Computed values

PBEsol on r²SCAN+rVV10 geometries gives a tetragonal PbZr0.5Ti0.5O3(001) film (space group P4mm) between two short-circuited SrO-terminated SrMoO3(001) electrodes (17 cation planes thick, ending in (Zr,Ti)O2, ordered alloy, cubic perovskite SrMoO3 strained to fit the film, abrupt single-domain model) (remark: not checked against measurements; carriers spilled into the film in r2SCAN+rVV10, so barriers and fields reflect a pinned band edge, not the interface) an internal electric field along the film normal (positive along the polarization) of -4.7 MV/cm. RPBE on r²SCAN+rVV10 geometries gives a shorted capacitor of wurtzite AlN (0001) between Ti-ended TiN(111) electrodes (8 cation planes thick, rock-salt TiN strained to fit the film, abrupt single-domain model) (remark: not checked against measurements; sensitive to spin) an internal electric field along the film normal (positive along the polarization) of 1.8 MV/cm. RPBE on r²SCAN+rVV10 geometries predicts that a short-circuited Mo(110)/Hf0.5Zr0.5O2(001)/Mo(110) capacitor with a polar Pca2_1 film (bcc Mo strained to fit an ordered-alloy film of 8 cation layers, sharp interfaces, single domain, P defined relative to cubic fluorite, top-electrode interface with 100% La substitution in the outermost cation layer and 1/2 O removed per substituent, poled toward the top electrode) (remark: not checked against measurements) has an internal electric field along the film normal (positive along the polarization) of -0.3 MV/cm. PBEsol on r²SCAN+rVV10 geometries predicts that a shorted MIM structure with VN(001) plates and a (001)-oriented P4mm PbTiO3 insulator (17 cation planes thick, ending in TiO2, rock-salt VN strained to fit the film, abrupt single-domain model) (remark: not checked against measurements; the electrode is strained by up to 5.3%; sensitive to the k-mesh; carriers spilled into the film in r2SCAN+rVV10, so barriers and fields reflect a pinned band edge, not the interface) has an internal electric field along the film normal (positive along the polarization) of -1.6 MV/cm. RPBE on r²SCAN+rVV10 geometries predicts that a short-circuited Hf(0001)/Hf0.5Zr0.5O2(001)/Hf(0001) capacitor with a polar Pca2_1 film (8 cation layers, ordered alloy, hcp Hf strained to match the film, abrupt interfaces, single domain, polarization referenced to cubic fluorite) (remark: not checked against measurements; the electrode is strained by up to 5.1%) has an internal electric field along the film normal (positive along the polarization) of 2.1 MV/cm. TASK on r²SCAN+rVV10 geometries predicts that a shorted capacitor of wurtzite AlN (0001) between Ag(111) electrodes (8 cation planes thick, fcc Ag strained to fit the film, abrupt single-domain model) (remark: not checked against measurements; the electrode is strained by up to 5.3%; an electrode reconstructed) has an internal electric field along the film normal (positive along the polarization) of -8.5 MV/cm. r²SCAN+rVV10 predicts that a ferroelectric orthorhombic (Pca2_1) HfO2 (001) film sandwiched between short-circuited LaO-terminated LaNiO3(001) electrodes (8 cation planes thick, cubic perovskite LaNiO3 strained to fit the film, abrupt single-domain model, polarization counted from cubic fluorite) (remark: not checked against measurements; the electrode is strained by up to 6.6%; an electrode reconstructed) has an internal electric field along the film normal (positive along the polarization) of -1.7 MV/cm. RPBE on r²SCAN+rVV10 geometries predicts that a wurtzite AlN(0001) film sandwiched between C-terminated TiC(111) electrodes under short-circuit conditions (8-cation-layer monodomain film, abrupt interfaces, NaCl-type TiC strained to match) (remark: not checked against measurements) has an internal electric field along the film normal (positive along the polarization) of 14.2 MV/cm. TASK on r²SCAN+rVV10 geometries gives a short-circuited W(110)/Hf0.5Zr0.5O2(001)/W(110) capacitor with a polar Pca2_1 film (8 cation planes thick, ordered alloy, bcc W strained to fit the film, abrupt single-domain model, polarization counted from cubic fluorite, with W in place of all the outermost cations and 1 O added for each outermost cation at its top interface, polarized away from the top interface) (remark: not checked against measurements; the film became distorted at an interface) an internal electric field along the film normal (positive along the polarization) of -2.0 MV/cm. RPBE on r²SCAN+rVV10 geometries predicts that a shorted capacitor of polar (Pca21) Hf0.5Zr0.5O2 (111) between Ru(0001) electrodes (6 cation planes thick, ordered alloy, hcp Ru strained to fit the film, abrupt single-domain model, polarization counted from cubic fluorite, with 1 O removed for each outermost cation at its top interface, polarized toward the top interface) (remark: not checked against measurements) has an internal electric field along the film normal (positive along the polarization) of -1.7 MV/cm. RPBE on r²SCAN+rVV10 geometries gives a short-circuited Nb(110)/HfO2(001)/Nb(110) capacitor with a polar Pca2_1 film (t = 8 cation planes, Nb (bcc) strained to film, abrupt, single-domain, P relative to Fm-3m fluorite) (remark: not checked against measurements) an internal electric field along the film normal (positive along the polarization) of 1.3 MV/cm. r²SCAN+rVV10 gives a Pca2_1 Hf0.5Zr0.5O2(111) ferroelectric capacitor with V(111) electrodes under short-circuit boundary conditions (6 cation monolayers, no alloy disorder, single-domain state, abrupt contacts to bcc V strained onto the film, P defined relative to centrosymmetric cubic fluorite) (remark: not checked against measurements; an electrode reconstructed) an internal electric field along the film normal (positive along the polarization) of 1.3 MV/cm. r²SCAN+rVV10 predicts that a shorted capacitor of wurtzite Al0.67Sc0.33N (0001) between Ti-ended TiN(111) electrodes (8 cation planes thick, ordered alloy with zigzag chains of the rarer cation, at -2% biaxial strain, rock-salt TiN strained to fit the film, abrupt single-domain model) (remark: not checked against measurements; the electrode is strained by up to 7.5%) has an internal electric field along the film normal (positive along the polarization) of 6.7 MV/cm. r²SCAN+rVV10 predicts that a short-circuited Ag(111)/HfO2(001)/Ag(111) capacitor with a polar Pca2_1 film (8 cation monolayers, single-domain state, abrupt contacts to face-centred cubic Ag strained onto the film, P defined relative to centrosymmetric cubic fluorite) (remark: not checked against measurements) has an internal electric field along the film normal (positive along the polarization) of -2.0 MV/cm. LDA on r²SCAN+rVV10 geometries predicts that the Mo(110)/ZrO2(100)/Mo(110) heterostructure in short circuit with ZrO2 in the P42/nmc phase (8 cation planes thick, clamped to the polar phase's lattice, pseudocubic indices, fourfold axis in the plane along the polar phase's long axis, bcc Mo strained to fit the film, abrupt single-domain model) (remark: not checked against measurements) has a magnitude of the normal component of the electric field within the film of 0.0 MV/cm. PBEsol on r²SCAN+rVV10 geometries gives a shorted capacitor of tetragonal (P4mm) BaTiO3 (001) between Pt(001) electrodes (13 cation planes thick, ending in TiO2, fcc Pt strained to fit the film, abrupt single-domain model) (remark: not checked against measurements; carriers spilled into the film in r2SCAN+rVV10, so barriers and fields reflect a pinned band edge, not the interface) an internal electric field along the film normal (positive along the polarization) of -2.0 MV/cm. PBEsol on r²SCAN+rVV10 geometries predicts that a wurtzite AlN(0001) film sandwiched between Si-terminated NiSi2(111) electrodes under short-circuit conditions (film thickness 8 cation planes, fluorite NiSi2 electrodes strained to the film, sharp interfaces, single domain) (remark: not checked against measurements; the electrode is strained by up to 5.8%; an electrode reconstructed) has an internal electric field along the film normal (positive along the polarization) of 5.2 MV/cm. r²SCAN+rVV10 gives a wurtzite GaN(0001) capacitor with shorted RuAl(110) electrodes (thickness = 8 cation planes, misfit strain applied to the CsCl-type RuAl electrodes, abrupt interfaces and a single domain assumed) (remark: not checked against measurements; the electrode is strained by up to 7.6%) an internal electric field along the film normal (positive along the polarization) of 2.2 MV/cm. PBEsol on r²SCAN+rVV10 geometries gives a shorted capacitor of polar (Pca21) Hf0.5Zr0.5O2 (001) between Ta-ended TaN(111) electrodes (6 cation planes thick, ordered alloy, rock-salt TaN strained to fit the film, abrupt single-domain model, polarization counted from cubic fluorite) (remark: not checked against measurements; the film is so thin that its interfaces distort its middle; an electrode reconstructed) an internal electric field along the film normal (positive along the polarization) of 4.2 MV/cm. PBEsol on r²SCAN+rVV10 geometries predicts that a shorted capacitor of tetragonal (P4mm) BaTiO3 (001) between TiN(001) electrodes (17 cation planes thick, ending in TiO2, rock-salt TiN strained to fit the film, abrupt single-domain model) (remark: not checked against measurements; the electrode is strained by up to 6.1%; carriers spilled into the film in r2SCAN+rVV10, so barriers and fields reflect a pinned band edge, not the interface) has an internal electric field along the film normal (positive along the polarization) of -0.6 MV/cm. PBEsol on r²SCAN+rVV10 geometries predicts that the Ag(001)/P4mm-PbZr0.5Ti0.5O3(001)/Ag(001) junction in short circuit (17 cation planes thick, ending in PbO, ordered alloy, fcc Ag strained to fit the film, single domain) (remark: not checked against measurements; an interface reacted) has an internal electric field along the film normal (positive along the polarization) of -1.0 MV/cm. r²SCAN+rVV10 gives a tetragonal KNbO3(001) film (space group P4mm) between two short-circuited MoO2-terminated SrMoO3(001) electrodes (thickness 17 cation planes, terminated by KO, SrMoO3 in the cubic perovskite structure strained to match the ferroelectric, abrupt junctions, single-domain state) (remark: not checked against measurements; sensitive to the k-mesh; carriers spilled into the film in r2SCAN+rVV10, so barriers and fields reflect a pinned band edge, not the interface) an internal electric field along the film normal (positive along the polarization) of -1.5 MV/cm. LDA on r²SCAN+rVV10 geometries predicts that a short-circuited TiN(111)/Hf0.5Zr0.5O2(001)/TiN(111) capacitor with a polar Pca2_1 film and Ti-terminated electrodes (8 cation planes thick, ordered alloy, rock-salt TiN strained to fit the film, abrupt single-domain model, polarization counted from cubic fluorite, with 1 O removed for each outermost cation at its top interface, polarized toward the top interface) (remark: not checked against measurements; a band edge is near the Fermi level in r2SCAN+rVV10, so carriers may spill into the film) has an internal electric field along the film normal (positive along the polarization) of -2.7 MV/cm. TASK on r²SCAN+rVV10 geometries predicts that a shorted capacitor of polar (Pca21) ZrO2 (001) between Ta-ended TaN(111) electrodes (8 cation planes thick, rock-salt TaN strained to fit the film, abrupt single-domain model, polarization counted from cubic fluorite) (remark: not checked against measurements; an electrode reconstructed) has an internal electric field along the film normal (positive along the polarization) of 3.7 MV/cm. r²SCAN+rVV10 predicts that a shorted capacitor of tetragonal (P4mm) PbTiO3 (001) between Pt(001) electrodes (17 cation planes thick, ending in PbO, fcc Pt strained to fit the film, abrupt single-domain model, with Ca in place of all the outermost cations at its top interface, polarized away from the top interface) (remark: not checked against measurements) has an internal electric field along the film normal (positive along the polarization) of -1.7 MV/cm. r²SCAN+rVV10 gives a short-circuited Cr(110)/wurtzite GaN(0001)/Cr(110) capacitor (8 cation planes thick, bcc Cr strained to fit the film, single domain) (remark: not checked against measurements; an interface reacted; sensitive to spin; carriers spilled into the film in r2SCAN+rVV10, so barriers and fields reflect a pinned band edge, not the interface) an internal electric field along the film normal (positive along the polarization) of 8.4 MV/cm. LDA on r²SCAN+rVV10 geometries gives a shorted capacitor of polar (Pca21) HfO2 (111) between Al(111) electrodes (6 cation planes thick, fcc Al strained to fit the film, abrupt single-domain model, polarization counted from cubic fluorite) (remark: not checked against measurements) an internal electric field along the film normal (positive along the polarization) of 1.2 MV/cm. PBEsol on r²SCAN+rVV10 geometries gives the Pd(001)/P4mm-BaTiO3(001)/Pd(001) junction in short circuit (17 cation planes thick, ending in BaO, fcc Pd strained to fit the film, abrupt single-domain model) (remark: not checked against measurements) an internal electric field along the film normal (positive along the polarization) of -0.8 MV/cm. PBEsol in Quantum ESPRESSO on r²SCAN+rVV10 geometries predicts that a shorted capacitor of wurtzite Al0.67Sc0.33N (0001) between Zr(0001) electrodes (8 cation planes thick, ordered alloy with zigzag chains of the rarer cation, hcp Zr strained to fit the film, single domain) (remark: not checked against measurements; an interface reacted; a band edge may be pinned at the Fermi level) has an internal electric field along the film normal (positive along the polarization) of 0.3 MV/cm. r²SCAN+rVV10 gives a wurtzite Al0.75Y0.25N(0001) film sandwiched between N-terminated NbN(111) electrodes under short-circuit conditions (8-cation-layer film, minority cations ordered in zigzag chains, NaCl-type NbN electrodes strained to the film's lattice, monodomain, sharp interfaces) (remark: not checked against measurements; the electrode is strained by up to 7.4%; an electrode reconstructed) an internal electric field along the film normal (positive along the polarization) of -1.5 MV/cm. self-consistent HSE06 on r²SCAN+rVV10 geometries gives FE Hf0.5Zr0.5O2(001) (Pca2_1) between Co-terminated CoSi2(001) plates with no voltage across them (8 cation planes across the film, ordered alloy configuration, misfit taken up by straining the fluorite-type CoSi2, abrupt single-domain approximation, P measured from cubic fluorite) (remark: not checked against measurements; the electrode is strained by up to 5.1%; a hybrid is unreliable in the metal) an internal electric field along the film normal (positive along the polarization) of 7.6 MV/cm. RPBE on r²SCAN+rVV10 geometries predicts that a short-circuited Au(111)/HfO2(001)/Au(111) capacitor with a polar Pca2_1 film (8 cation monolayers, single-domain state, abrupt contacts to face-centred cubic Au strained onto the film, P defined relative to centrosymmetric cubic fluorite) (remark: not checked against measurements; an electrode reconstructed) has an internal electric field along the film normal (positive along the polarization) of 0.0 MV/cm.